Calculated properties

Within r2SCAN on HSE06 geometries, the S-Zr pair (S(O)–Zr(Hf)) in monoclinic hafnium(IV) oxide (charge -1, spin 1/2, on the O site with 3 Hf at a mean 2.08 Å, about C1 symmetry, nucleus: Hf with 6 O at 2.04 to 2.34 Å and 1 S at 2.37 Å, 4.47 Å from the atom with the most spin) (remark: hardly checked against measurements for such a metal; the isotropic part lacks core polarization) is found to have a ¹⁷⁷Hf Fermi contact hyperfine interaction of 7.68 MHz and a ¹⁷⁷Hf dipolar HFC A_dip (A∥ = A_iso + 2A_dip) of 0.41 MHz.